Simulation summary

Task: estimate the GAM result for cubic V$_6$WSi in #200.
Answer: calculated band gap 0.00 eV

Q: What does r²SCAN+SOC give for tetragonal CaYTiPt$_2$ in #119 (in the unit cell of CaScTiPt$_2$)?
A: The calculated band gap is 0.00 eV.